Computed values

GaNi6Fe5 (Immm, #71); r²SCAN; Ga 4p orbital occupancy per atom 2.8; occupied Ga 4p band centre relative to EF -4.32 eV